First-principles data

ordered Mg0.5Cd0.5O in Pmmn; RPA@r2SCAN; structural energy difference relative to the R-3m form 7.73 meV atom⁻¹
boron monoselenide (BSe) in Fmm2; r2SCAN+rVV10; structural energy difference relative to the R-3m form 20.46 meV atom⁻¹
yttrium hypocarbide (Y2C) in Cmcm; HSE06 (remark: doubtful: it includes the strain energy of another functional's geometry); structural energy difference relative to the R-3m form 91.35 meV atom⁻¹
silver aluminium oxide (AgAlO2) in I-42d; SCAN+rVV10; structural energy difference relative to the R-3m form 113.3 meV atom⁻¹
ordered Mg0.5Hg0.5S in P-4m2; PBEsol+D3(BJ) (remark: doubtful: it includes the strain energy of another functional's geometry); structural energy difference relative to the R-3m form -40.77 meV atom⁻¹
Bi2Te3 in C2/m; r2SCAN+rVV10 (remark: doubtful: it includes the strain energy of another functional's geometry); structural energy difference relative to the R-3m form 70.51 meV atom⁻¹
Ba2STe in P4/mmm; PET-MAD-S 1.6 (machine-learned potential); structural energy difference relative to the R-3m form 54.70 meV atom⁻¹
SbSc2Te in P4/mmm; LDA+SOC (remark: doubtful: it includes the strain energy of another functional's geometry); structural energy difference relative to the R-3m form 0.02 meV atom⁻¹